Calculated properties

Q: What does GGA-PBEsol give for intermetallic Ca3Zn3Hg (space group #44)?
A: The enthalpy of formation is -0.30 eV atom⁻¹.

Task: estimate the HSE06+D3(BJ) result for C7H3AtN4 (space group P21) (at 1.5 GPa).
Answer: calculated band gap Eg 3.05 eV

Task: estimate the SOGGA result for TlRhCrO6 (space group P312).
Answer: atomic volume 11.4 Å^3/atom

Q: What does HSE give for Ca2Ag2ZrSe4S (space group #8)?
A: The calculated band gap Eg is 1.06 eV.